DFT-r2SCAN predicts that Cu3Au-type Ir₃Ti(110) surface (terminated by a half-occupied layer of Ir over TiIr) has a mean tensile surface stress (τ11 + τ22)/2 of 1.9 N/m.
r2SCAN+rVV10 with HSE06 band edges gives the Ga_Cu defect in AsCuGa₂Te₂ in No. 119 (at the allowed chemical potentials that minimize its formation energy) (remark: further charges may be stable) a formation energy (charge +2, Fermi level at VBM) of 0.37 eV and a formation energy (charge 0, Fermi level at VBM) of 1.65 eV.
DFT-r2SCAN gives Ag₂Si₂Tb(101) surface in No. 139 (terminated by Tb over Ag) a work function of 2.65 eV.
r2SCAN+rVV10 with HSE06 band edges gives the Li_Zn defect in In₂S₂Se₂Zn in No. 1 (remark: further charges may be stable) a photoluminescence linewidth at 300 K for recombination of a conduction-band electron with the defect in charge state 0 of 0.36 eV.
DFT-r2SCAN predicts that the v_Ru (q = 0) defect in MgO₆Ru₂ in No. 136 (under ruthenium-rich conditions) has an unrelaxed E_form of 10.34 eV.
DFT-r2SCAN predicts that FeO₄Ru(001) surface in No. 14 (terminated by 2 O over FeRu) has a theoretical surface band gap of 0.10 eV.
r2SCAN+rVV10 predicts that Bi₁₀Se₃(011̄2) surface in No. 166 (terminated by Se over Bi, Bi, Bi and Bi) has a work function of 4.42 eV.
DFT-r2SCAN predicts that N₄Sc₃Zr(010) surface in No. 65 (terminated by Sc₂N₂ over ScZrN₂) has a work function of 2.25 eV.
DFT-HSE06 predicts that interstitial C next to interstitial F in 4H-SiC in P63mc (remark: the host may rearrange around C_i–F_i(0)) has an E_bind for Cᵢ (q = +1) + Fᵢ (q = -1) -> (Cᵢ–Fᵢ) (q = 0) (energy released on pairing) of 1.55 eV.
DFT-r2SCAN gives BCuS₂(102) surface in No. 122 (terminated by S over Cu₂B₂S₂) a position of filled surface states above the valence band edge of 0.26 eV, an energy of the lowest unoccupied surface state below the CBM of 0.70 eV and a mean tensile surface stress (τ11 + τ22)/2 of 0.3 N/m.
r2SCAN+rVV10 predicts that Br₂CeO₂Y in No. 99 has a layer exfoliation energy of 19.5 meV/Å^2, an exfoliation energy E_exf of 51 meV/atom, a monolayer thickness between outermost atomic centers of 5.64 Å, an interlayer distance in the bulk crystal of 7.90 Å and a nearest atom-pair distance across the interlayer gap of 3.69 Å.
r2SCAN with HSE06 band edges predicts that the C_O defect in calcium metaphosphate (CaP₂O₆) in No. 9 (Wyckoff position 4a (0.11, 0.1, 0.54)) has an unpaired electron count at charge +2 of 0.00, an unpaired electron count at charge +1 of 1, an unpaired electron count at charge 0 of 0.00, an unpaired electron count at charge -1 of 1 and an unpaired electron count at charge -2 of 0.00.
r2SCAN+rVV10 with HSE06 band edges gives the Pm_In defect in As₂InK₂Li in No. 64 (at the allowed chemical potentials that minimize its formation energy) a formation energy (charge 0, Fermi level at VBM) of 0.40 eV and a formation energy (charge -1, Fermi level at VBM) of 2.55 eV.
DFT-HSE06 gives the (111) surface of La3Si6N11 in P4bm (ending in half a plane of N over 2 La, from the bulk band edges) an IP of 4.76 eV.
DFT-r2SCAN predicts that La_Zr–Ge_Zr in m-zirconium oxide has a lowest energy found relative to the nearest-neighbour configuration for defects 4.56 Å apart in charge state -1 of 0.65 eV.
DFT-r2SCAN predicts that HgPbSr(101̄0) surface in No. 186 (terminated by a half-occupied layer of Sr over HgPb) has a work function of 2.37 eV.
Measurements on PbO2 (P42/mnm) find a formation enthalpy of -65 kcal/mol (291 K). DFT-r2SCAN gives β-PbO2 in P42/mnm an E_form of -0.96 eV per atom.
r2SCAN+rVV10 gives tantalum dissolved at low concentration in rhombohedral bismuth in No. 166 (remark: it replaces Bi) a ΔH_sol (elemental solute reference) of 3.05 eV, a solution enthalpy at the solid solubility limit of 3.05 eV and a volume change of -19.7 Å³ per solute atom.
RPA+ on r2SCAN's orbitals gives N migration by the vacancy mechanism in LiTaO3 (rhombohedral, on O's site, paired with a vacancy of O, charge +1) (remark: this method missed its lab check) an activation energy for migration in the (0 0 1) plane of 1.81 eV.
DFT-HSE06 gives X2-lutetium orthosilicate(001) surface (terminated by Lu over O and O, from the bulk band edges) an EA of 0.57 eV.
r2SCAN with HSE06 band edges gives Ni on Be's site in BeSiAsP in Cc (in the growth that favours it most) a formation energy (EF = Eg/2) of 1.05 eV.
r2SCAN+rVV10 with HSE06 band edges gives the S_Hg defect in Hg₂MgS₃ in No. 36 (at the allowed chemical potentials that minimize its formation energy) (remark: further charges may be stable) a formation energy (charge +3, Fermi level at VBM) of 0.75 eV, a formation energy (charge +2, Fermi level at VBM) of 0.52 eV, a formation energy (charge +1, Fermi level at VBM) of 1.14 eV, a formation energy (charge 0, Fermi level at VBM) of 1.83 eV, a formation energy (charge -1, Fermi level at VBM) of 3.18 eV and a formation energy (charge -2, Fermi level at VBM) of 4.36 eV.
In the lab, ZnO (P63mc) shows an ionisation energy of 7.92 eV. DFT-r2SCAN predicts that a (213̄0)-oriented surface of zincite (zinc(II) oxide) (terminated by ZnO over ZnO, from the bulk band edges) has an IP of 6.21 eV.
DFT-HSE06 predicts that CaO₄Y₂(101) surface in No. 62 (terminated by O (out of YO) over O, Y (out of YO) and Ca, from the bulk band edges) has an EA of 1.29 eV.